Calculated properties

At the r²SCAN+D4 level, ZnIBr [Pmmn, orthorhombic] shows a net moment of 0.00 μB per atom. According to r²SCAN+rVV10, mitrofanovite Pt3Te4 [R-3m, rhombohedral] has a net moment of 0.00 μB per atom. According to DFT (r2SCAN), ZrHf2GeO8 [I-42m, tetragonal] has a net moment of 0.00 μB per atom. According to DFT (r2SCAN), KCuS [P4/nmm] has a net moment of 0.00 μB per atom. At the DFT (r2SCAN) level, NaTaB2O6 [Pmn21] shows a net moment of 0.00 μB per atom. At the hybrid DFT (HSE06) level, scheelite-type ZnSrF4 shows a net moment of 0.00 μB per atom. According to DFT (r2SCAN), Ba2SrNbO5(OH) [P1] has a net moment of 0.00 μB per atom. According to hybrid DFT (HSE06), GaCuSi2As4 [I-4, tetragonal] has a net moment of 0.00 μB per atom. According to DFT-PBEsol, Hg4ScH3 [P3m1, trigonal] has a net moment of 0.00 μB per atom. According to r²SCAN+rVV10, Mg3Tl2Te4 [Pm, monoclinic] has a net moment of 0.00 μB per atom. According to DFT-PBEsol, MoHf2Mg [Fm-3m, cubic] has a net moment of 0.00 μB per atom. At the r²SCAN+rVV10 level, anti-ReO3-type Na3N shows a net moment of 0.00 μB per atom. According to DFT (r2SCAN), Au3AcBa2Si3 [P-6m2, hexagonal] has a net moment of 0.00 μB per atom. At the DFT (r2SCAN) level, PdLiH [P4/mmm, tetragonal] shows a net moment of 0.00 μB per atom. At the rev-vdW-DF2 level, LiHgO [C2/m] shows a net moment of 0.00 μB per atom. At the r²SCAN+rVV10 level, ordered KGa0.5Al0.5Te2 [C2, monoclinic] shows a net moment of 0.00 μB per atom.